When NbSnReWS8 (No. 25) is calculated with r2SCAN+rVV10 (remark: doubtful: it includes the strain energy of another functional's geometry), the formation energy per atom is -0.63 eV atom⁻¹.

We ran r²SCAN on In5BP6 (Cm) and found that its formation energy per atom is -0.26 eV atom⁻¹.

When ordered SnS1.25Se0.75 (No. 160) is calculated with PBEsol, the formation energy per atom is -0.39 eV atom⁻¹.

We ran MACE-MPA-0 (machine-learned potential) on VW (No. 141) and found that its formation energy per atom is -0.08 eV atom⁻¹.